Computed values

Compound	Symmetry	System	Theory	Remark	Result
Ge-S bond breaking by HF(aq) in GeS2 modeled as a GeH2(OH)-SGeH3 cluster	-	3 additional explicit water molecules, 1 M etchant, associative mechanism	ωB97M-V/SMD//B3LYP-D4	this method missed its lab check; the change with temperature is unreliable	Gibbs free energy barrier at 80 °C (largest rise from the reactants or any preceding minimum) 81.4 kJ mol⁻¹; log10 of the pseudo-first-order Eyring rate constant per bond in s⁻¹ at 80 °C and 1 mol/L etchant 0.8
clean Ru(0001) surface	-	band of the Mo-O stretch of O bonded to Mo and Ru (one mode per cell) at the reacting site after the step MoO2Cl2 → MoOCl2* + O*, cell area 1.0 nm²	rev-vdW-DF2	such values missed their lab check in r2SCAN+rVV10; the product may have lower forms	ω_harm 778 cm-1
AlEt3 adsorbed on bare NiSi(010), in the setting Pnma, whose b is the shortest axis	-	coverage 0.89 per nm², intact	r2SCAN+rVV10	the thin slab distorts; the surface is metastable, as it has a lower form; at best metastable, as a reacted form is lower in r2SCAN+rVV10	net QTAIM charge of the adsorbate 0.21 e; ΔΦ -0.34 eV
gaseous COS	-	name: carbonyl sulfide	binary-encounter-Bethe (BEB) theory on Hartree-Fock orbitals with an ωB97M-V threshold	not checked against measurements	total electron-impact ionization cross section at 100 eV 5.65 Å²; total electron-impact ionization cross section at 200 eV 4.56 Å²; total electron-impact ionization cross section at 500 eV 2.72 Å²; total electron-impact ionization cross section at 1000 eV 1.66 Å²
Si27C18O45H54 model of porous organosilicate glass (SiCOH) with two methyls for every three silicon atoms	-	reaction Si-O + NH3 → Si-NH2 + H-O of one molecule with one Si-O bond, cleavage of one 1.63 Å bond chosen for a low-lying product, between an attacked Si bonded to 3 O and 1 C and a leaving O bridging 2 Si at an angle of 138°	transition-state theory on r2SCAN+rVV10	not checked against measurements; the glass is a bond-switching model; no tunnelling or back reaction	log10 prefactor (s⁻¹, incl. ZPE term, 900 °C) 10.7
gaseous RuMe2⁻	-	quartet, anion of: dimethylruthenium	B2GP-PLYP-D3(BJ)//ωB97X-D3(BJ)	a ground state's spin is unsure	electronic energy of the doublet relative to the quartet 0.37 eV
Rh grown pseudomorphically on Ir(111)	-	θ = 1 ML	r2SCAN+rVV10	-	WF 5.15 eV; shortest distance between the first layer and substrate Ir atoms 2.66 Å; QTAIM (Bader) charge per atom of the first layer -0.02 e; absolute Hirshfeld spin moment per atom of the top layer 0.22 μ_B; d-band center of the top layer relative to the Fermi level -1.92 eV
gas-phase dissociation MoCl(PMe3)2 → Mo(PMe3)2 + Cl	-	-	r2SCAN-D4//ωB97X-D3(BJ)	not checked against measurements	BDE(0 K) 5.23 eV
cubic Cu	Fm-3m	unsupported (111) film with a thickness of 0.62 nm, made, 3 atomic layers thick, top surface covered by an ordered hydrogen overlayer at 9 atoms nm⁻², T = 300 K, current ∥ [1-21]	r2SCAN meta-GGA	not checked against measurements	ballistic-limit G/W 5.99 G₀/nm; ballistic conductance per unit area 0.749 ×10¹⁵ S/m²; ballistic conductance per unit area normalised by its bulk value 0.664; conductivity ratio σ/σ_bulk assuming equal, constant relaxation times 0.482; ballistic conductance relative to the clean film along the same crystal direction 0.629
4H-SiC	-	Fe_i center, 4H polytype, charge -1, spin 1/2, about C1 symmetry, nucleus: Si with 4 C at 1.87 to 1.95 Å and 1 Fe at 2.25 Å, 2.25 Å from the atom with the most spin	HSE06 hybrid DFT	the isotropic part lacks core polarization	isotropic ²⁹Si hyperfine parameter A_iso 10.8 MHz; A_dip(²⁹Si) (A∥ = A_iso + 2A_dip) -1.15 MHz
amorphous HfO2, initial OH coverage 6.7 nm⁻², adsorbed HCl amount 1.7 nm⁻²	-	reaction HCl(g) → HCl(surface, split or whole), 1.20 nm² surface cell	(RPA+rSE)@PBEsol//r2SCAN+rVV10	not checked against measurements; one patch of a glass that a learned potential made; rSE may overbind here	mean ΔE_rxn from zero up to this coverage -1.45 eV
initially bare rutile TiO2(110), after adsorbing 5.2 HBr per nm²	-	removal of one surface atom as TiBr4(g), 1.15 nm² cell	RPBE//r2SCAN+rVV10	not checked against measurements; an upper bound; sensitive to the slab's thickness	removal energy at the easiest site found, with any ligands taken from the surface -1.39 eV